r2SCAN+U predicts that Fe₂LaRaO₅ (space group Pmma, no. 51) has a heat of formation of -2.55 eV/atom. r²SCAN predicts that AlTa₂Hf₄C₅ (space group P6̄2m, no. 189) has a heat of formation of -0.93 eV/atom. r²SCAN gives YCo2B2 (space group I4/mmm) a heat of formation of -0.53 eV/atom. r2SCAN+rVV10 predicts that Te₂SeO₇ (space group Pmn2₁, no. 31) has a heat of formation of -0.94 eV/atom.